{"compound": "RhRuAl2", "space_group": "Fm-3m", "method": "LDA", "ΔHf [eV per atom]": -0.93}
{"compound": "CoNiZnSn", "space_group": "F-43m", "method": "HSE06", "remark": "doubtful", "ΔHf [eV per atom]": -0.21}
{"compound": "Y2SiC2N6", "space_group": "C2/m", "method": "PBEsol", "ΔHf [eV per atom]": -0.69}
{"compound": "Mg2Pb3S5", "space_group": "R-3m", "method": "r2SCAN", "ΔHf [eV per atom]": -1.02}
{"compound": "ordered SrZn0.5Cd1.5PbSi", "space_group": "No. 5", "method": "r2SCAN+SOC", "remark": "doubtful: it includes the strain energy of another functional's geometry", "ΔHf [eV per atom]": -0.23}
{"compound": "Zr-Ir-Fe-Co compound Zr3Ir6Fe2Co", "space_group": "No. 12", "method": "HSE06", "remark": "doubtful: the cell isn't fully relaxed", "ΔHf [eV per atom]": -0.73}
{"compound": "SrCaMgAsP", "space_group": "No. 36", "method": "PBEsol", "ΔHf [eV per atom]": -1.10}
{"compound": "ordered MgTe0.75Se0.25", "space_group": "No. 215", "method": "LDA", "ΔHf [eV per atom]": -0.93}
{"compound": "nickel gallium antimonide (Ni2GaSb)", "space_group": "No. 187", "method": "r2SCAN+rVV10", "ΔHf [eV per atom]": -0.26}
{"compound": "Zn-La-Sn compound ZnLaSn", "space_group": "No. 129", "method": "HSE06", "remark": "doubtful: it includes the strain energy of another functional's geometry", "ΔHf [eV per atom]": -0.66}
{"compound": "TiWGe", "space_group": "P4/nmm", "method": "PET-OMAD-S (machine-learned potential)", "ΔHf [eV per atom]": -0.10}
{"compound": "K3F2Br", "space_group": "No. 71", "method": "SevenNet-0 (machine-learned potential)", "ΔHf [eV per atom]": -2.42}
{"compound": "Hf2Zr2CN3", "space_group": "Pmm2", "method": "PBEsol", "ΔHf [eV per atom]": -1.71}
{"compound": "Li-Ir-In compound Li2IrIn", "space_group": "No. 216", "method": "AM05", "ΔHf [eV per atom]": -0.21}
{"compound": "Zr2Ti2Pd3PtSi4", "space_group": "No. 42", "method": "PET-OMat-S (machine-learned potential)", "ΔHf [eV per atom]": -0.76}
{"compound": "GaAl3BAs5", "space_group": "No. 160", "method": "r2SCAN", "ΔHf [eV per atom]": -0.36}
{"compound": "Ag2POF5", "space_group": "No. 44", "method": "SevenNet-0 (machine-learned potential)", "ΔHf [eV per atom]": -1.74}
{"compound": "ordered Hg0.5Zn0.5Se0.25Te0.75", "space_group": "No. 115", "method": "HSE06", "ΔHf [eV per atom]": -0.47}
{"compound": "ordered Cs0.25K0.75HO", "space_group": "No. 1", "method": "PBEsol", "ΔHf [eV per atom]": -1.36}
{"compound": "ordered Hf0.5Zr0.5Se0.75S0.5Te0.75", "space_group": "No. 6", "method": "rVV10", "ΔHf [eV per atom]": -1.20}
{"compound": "magnesium cadmium mercury sulfide (Mg3Cd2HgS6)", "space_group": "No. 156", "method": "r2SCAN+rVV10", "ΔHf [eV per atom]": -1.17}
{"compound": "Mg-Ag-Al compound MgAg2Al2", "space_group": "No. 12", "method": "HSE06", "ΔHf [eV per atom]": -0.09}
{"compound": "Sc-Ni-Au compound Sc3NiAu2", "space_group": "No. 123", "method": "PET-OMat-S (machine-learned potential)", "ΔHf [eV per atom]": -0.71}
{"compound": "MgZn5S4Se2", "space_group": "No. 156", "method": "r2SCAN+rVV10", "remark": "doubtful: it includes the strain energy of another functional's geometry", "ΔHf [eV per atom]": -1.03}
{"compound": "ordered HgSn0.5Ge0.5As2", "space_group": "No. 82", "method": "LAK", "remark": "doubtful: it includes the strain energy of another functional's geometry", "ΔHf [eV per atom]": 0.09}
{"compound": "KGeBi", "space_group": "No. 160", "method": "SG4", "ΔHf [eV per atom]": -0.14}
{"compound": "Nb-W-Ir compound NbWIr6", "space_group": "No. 187", "method": "PET-OMat-S (machine-learned potential)", "ΔHf [eV per atom]": -0.50}
{"compound": "ordered BaRu2GeAs0.5P0.5", "space_group": "No. 38", "method": "r2SCAN", "ΔHf [eV per atom]": -0.73}
{"compound": "InGa2BAs3P", "space_group": "No. 8", "method": "LDA", "ΔHf [eV per atom]": -0.09}
{"compound": "LaLi2InO4", "space_group": "P-3m1", "method": "SevenNet-0 (machine-learned potential)", "ΔHf [eV per atom]": -2.13}
{"compound": "In2AlGaTe4", "space_group": "I-42m", "method": "PET-MAD-S 1.6 (machine-learned potential)", "ΔHf [eV per atom]": -0.42}
{"compound": "Ga2AsSb", "space_group": "I-42d", "method": "r2SCAN", "ΔHf [eV per atom]": -0.33}